## borophosphosilicate glass with a 3:2:14 molar ratio of boron to phosphorus to silicon (model composition Si28B6P4O75), reaction B-O + CH3OH → B-OCH3 + H-O of one molecule with one B-O bond, B–O scission at a site chosen as representative, 1.36 Å bond, target B bound to 3 O, leaving-group O shared by 1 B and 1 Si with a bridging angle of 124°
transition-state theory on r2SCAN+rVV10 results
remark: not checked against measurements; the glass is a bond-switching model; no tunnelling or back reaction
decadic logarithm of the kinetic prefactor in s⁻¹ with the zero-point vibrational term at 25 °C: 12.7
log10 of the first-order rate constant in s⁻¹ at 400 °C for a molecule adjacent to the bond: -2.5
log10(r/s⁻¹) for the per-bond rate r at 400 °C and an equilibrium gas pressure of 1 bar: -5.7
decadic logarithm of the kinetic prefactor in s⁻¹ with the zero-point vibrational term at 400 °C: 11.8
log10 of the first-order rate constant in s⁻¹ at 900 °C for a molecule adjacent to the bond: 3.3
log10(r/s⁻¹) for the per-bond rate r at 900 °C and an equilibrium gas pressure of 1 bar: -1.6

## organosilicate glass (SiCOH) with one methyl group to each Si (modelled as Si22C22O33H66), reaction Si-CH3 + CH3OH → Si-OCH3 + CH4 of one molecule with one Si-CH3 bond, at one 1.86 Å bond picked as typical, with the attacked Si bonded to 2 O and 2 C, and the leaving C to 3 H and 1 Si at angles of 110°, 111° and 112° to the bond
transition-state theory on r2SCAN+rVV10 results
remark: not checked against measurements; the glass is a bond-switching model; no tunnelling or back reaction
decadic logarithm of the kinetic prefactor in s⁻¹ with the zero-point vibrational term at 25 °C: 14.2
log10 of the first-order rate constant in s⁻¹ at 400 °C for a molecule adjacent to the bond: -3.6
log10(r/s⁻¹) for the per-bond rate r at 400 °C and an equilibrium gas pressure of 1 bar: -10.1
decadic logarithm of the kinetic prefactor in s⁻¹ with the zero-point vibrational term at 400 °C: 13.0
log10 of the first-order rate constant in s⁻¹ at 900 °C for a molecule adjacent to the bond: 3.2
log10(r/s⁻¹) for the per-bond rate r at 900 °C and an equilibrium gas pressure of 1 bar: -3.8

## non-crystalline GeSe, reaction Ge-Ge + HF → Ge-F + H-Ge of one molecule with one Ge-Ge bond, one scissile bond of 2.59 Å chosen for a low-energy transition state, 2 Se and 1 Ge around the attacked Ge, 3 Se and 1 Ge around the leaving Ge at 107°, 116° and 122° to the scissile bond
transition-state theory on r2SCAN+rVV10 results
remark: not checked against measurements; a learned potential made the glass; no tunnelling or back reaction
decadic logarithm of the kinetic prefactor in s⁻¹ with the zero-point vibrational term at 25 °C: 13.7
log10 of the first-order rate constant in s⁻¹ at 400 °C for a molecule adjacent to the bond: 8.6
log10(r/s⁻¹) for the per-bond rate r at 400 °C and an equilibrium gas pressure of 1 bar: 2.7
decadic logarithm of the kinetic prefactor in s⁻¹ with the zero-point vibrational term at 400 °C: 13.8
log10 of the first-order rate constant in s⁻¹ at 900 °C for a molecule adjacent to the bond: 10.8
log10(r/s⁻¹) for the per-bond rate r at 900 °C and an equilibrium gas pressure of 1 bar: 4.7

## a-SiO_x with x = 1.75 (simulation cell: Si40O70), reaction Si-Si + NH3 → Si-NH2 + H-Si of one molecule with one Si-Si bond, representative site, bond length 2.32 Å, first shell of attacked Si: 3 O + 1 Si, first shell of leaving Si: 2 O + 2 Si at 106°, 106°, 117° to the bond
transition-state theory on r2SCAN+rVV10 results
remark: not checked against measurements; the glass is a bond-switching model; other bonds change too; includes the molecule's move from another atom, where it may react more easily; the search may have missed a lower form; no tunnelling or back reaction
decadic logarithm of the kinetic prefactor in s⁻¹ with the zero-point vibrational term at 25 °C: 14.2
log10 of the first-order rate constant in s⁻¹ at 400 °C for a molecule adjacent to the bond: -8.9
decadic logarithm of the kinetic prefactor in s⁻¹ with the zero-point vibrational term at 400 °C: 13.3
log10 of the first-order rate constant in s⁻¹ at 900 °C for a molecule adjacent to the bond: 0.3
decadic logarithm of the kinetic prefactor in s⁻¹ with the zero-point vibrational term at 900 °C: 13.0

## amorphous SiOCN with 11% H (modelled as Si40O40N18C10H14), reaction Si-C + HCl → Si-Cl + H-C of one molecule with one Si-C bond, at one 1.88 Å bond picked as typical, with the attacked Si bonded to 2 O and 2 C, and the leaving C to 2 H and 2 Si at angles of 106°, 107° and 120° to the bond
transition-state theory on r2SCAN+rVV10 results
remark: not checked against measurements; the glass is a bond-switching model; no tunnelling or back reaction
decadic logarithm of the kinetic prefactor in s⁻¹ with the zero-point vibrational term at 900 °C: 12.8

## Si42C10O64 model of amorphous silicon oxycarbide containing 9 at.% carbon and no hydrogen, reaction Si-O + CH3OH → Si-OCH3 + H-O of one molecule with one Si-O bond, one representative site, d(Si–O) = 1.63 Å, ∠Si–O–Si = 134°, attacked Si bound to 4 O, leaving O to 2 Si
transition-state theory on r2SCAN+rVV10 results
remark: not checked against measurements; the glass is a bond-switching model; no tunnelling or back reaction
decadic logarithm of the kinetic prefactor in s⁻¹ with the zero-point vibrational term at 25 °C: 12.9
log10 of the first-order rate constant in s⁻¹ at 400 °C for a molecule adjacent to the bond: -3.0
log10(r/s⁻¹) for the per-bond rate r at 400 °C and an equilibrium gas pressure of 1 bar: -6.5
decadic logarithm of the kinetic prefactor in s⁻¹ with the zero-point vibrational term at 400 °C: 12.1
log10 of the first-order rate constant in s⁻¹ at 900 °C for a molecule adjacent to the bond: 3.2
log10(r/s⁻¹) for the per-bond rate r at 900 °C and an equilibrium gas pressure of 1 bar: -2.0